DFT results

r2SCAN+rVV10 predicts that a 3-atom W nanocluster on the clean surface of hexagonal La₂O₃, (0001) orientation (lowest-energy 3D or upright configuration) has a shortest W-W distance in the cluster of 2.33 Å, a shortest adsorbate–O(surface) distance of 2.05 Å, a Q_Bader of the cluster of 0.38 e, a ms of the cluster (Hirshfeld, net) of 1.7 μB and a cluster adhesion energy referenced to the unrelaxed gas-phase cluster in its supported shape (positive means bound) of 3.78 eV.
r2SCAN+rVV10 gives a 3-atom W cluster on bare Si₀.₅Ge₀.₅(100), with buckled dimers (p(2×2)) (lowest-energy motif found, surface reactions not excluded) (remark: may include a change of the surface itself; an atom lies within the surface; it reacts with the surface, and a lower structure may well be missing) a shortest W-W distance in the cluster of 2.43 Å, a shortest adsorbate–Ge(surface) distance of 2.47 Å, a Q_Bader of the cluster of 0.94 e, a ms of the cluster (Hirshfeld, net) of 0.0 μB and a cluster adhesion energy referenced to the unrelaxed gas-phase cluster in its supported shape (positive means bound) of 14.45 eV.